When hcp iron is calculated with DFT-r2SCAN (remark: has imaginary modes; without LO-TO splitting), the highest Γ-point phonon frequency is 322 1/cm.
We ran r²SCAN+rVV10 on orthorhombic CsAgCl2 (remark: without LO-TO splitting) and found that its highest Γ-point phonon frequency is 220 1/cm.
When InSiSe3 in C2/m is calculated with r²SCAN+rVV10 (remark: without LO-TO splitting), the highest Γ-point phonon frequency is 458 1/cm.
When tetragonal PdBi2 is calculated with r²SCAN+rVV10 (remark: without LO-TO splitting), the highest Γ-point phonon frequency is 101 1/cm.
We ran DFT-r2SCAN on Zr6Pd7Al16 in Fm-3m (remark: without LO-TO splitting) and found that its highest Γ-point phonon frequency is 381 1/cm.
We ran r²SCAN+U on Co2Nb2O7 in C2/m (remark: has imaginary modes; without LO-TO splitting) and found that its highest Γ-point phonon frequency is 909 1/cm.
When BaAsF in Cmcm is calculated with r²SCAN+rVV10 (remark: without LO-TO splitting), the highest Γ-point phonon frequency is 252 1/cm.
When CoVS3 in P2_1/m is calculated with r²SCAN+rVV10 (remark: without LO-TO splitting), the highest Γ-point phonon frequency is 413 1/cm.
When KC3O5N4H in P-1 is calculated with DFT-r2SCAN (remark: without LO-TO splitting), the highest Γ-point phonon frequency is 3246 1/cm.
We ran DFT-r2SCAN on NdMg12 in I4/mmm (remark: without LO-TO splitting) and found that its highest Γ-point phonon frequency is 338 1/cm.
We ran DFT-r2SCAN on pyrochlore Y2Ge2O7 in Fd-3m (remark: without LO-TO splitting) and found that its highest Γ-point phonon frequency is 753 1/cm.
When Ba2SrSnS4 in Imma is calculated with r²SCAN+rVV10 (remark: has imaginary modes; without LO-TO splitting), the highest Γ-point phonon frequency is 244 1/cm.
When Mg3Ta6O11 in P-3m1 is calculated with DFT-r2SCAN (remark: without LO-TO splitting), the highest Γ-point phonon frequency is 699 1/cm.
When Ba2LaTaO6 in R-3 is calculated with DFT-r2SCAN (remark: without LO-TO splitting), the highest Γ-point phonon frequency is 785 1/cm.
When Cs3BiSe3 in P2_13 is calculated with r²SCAN+rVV10 (remark: without LO-TO splitting), the highest Γ-point phonon frequency is 197 1/cm.
When BaBiVO5 in P-1 is calculated with DFT-r2SCAN (remark: without LO-TO splitting), the highest Γ-point phonon frequency is 882 1/cm.